We ran r2SCAN meta-GGA on K<sub>2</sub>Cd(CO<sub>3</sub>)<sub>2</sub> in R-3m and found that its mean Bader charge (K) is 0.87 e, its mean Bader charge (Cd) is 1.47 e, its mean Bader charge (C) is 2.35 e and its mean Bader charge (O) is -1.32 e.
When Zr3Rh4Si4 in Immm is calculated with r2SCAN meta-GGA, the nearest neighbours (Rh–Si) is 2.37 Å and the nearest neighbours (Zr–Si) is 2.83 Å.
We ran r2SCAN+rVV10 shifted to the HSE06 gap on C<sub>8</sub>H<sub>20</sub>AlN<sub>3</sub> in P-1 and found that its refractive index at long wavelengths is 1.62, its electronic permittivity is 2.61, its refractive index at 589 nm is 1.63, its birefringence at long wavelengths is 0.010, its birefringence at 589 nm is 0.012 and its Abbe number is 55.
When Ba<sub>3</sub>AgTa<sub>2</sub>O<sub>9</sub> in C2/m is calculated with r2SCAN meta-GGA, the electrons per atom (filled shells, Ag 4d) is 9.4, the band centre from the valence band top (filled shells, Ag 4d) is -3.22 eV, the electrons per atom (filled shells, Ba 5p) is 5.9, the band centre from the valence band top (filled shells, Ba 5p) is -11.33 eV, the electrons per atom (filled shells, Ta 5d) is 2.4 and the band centre from the valence band top (filled shells, Ta 5d) is -4.10 eV.